| formula | symmetry | system | method | remark | result |
|---|---|---|---|---|---|
| tetragonal NaAlSe2 | I-42d | - | rev-vdW-DF2 | doubtful: it includes the strain energy of another functional's geometry | E_f -1.05 eV atom⁻¹ |
| AlSiO3 | P-31m | (10-10) surface, 4.1 Å film | DFT-HSE06 | - | surface formation energy 1.48 J m-2 |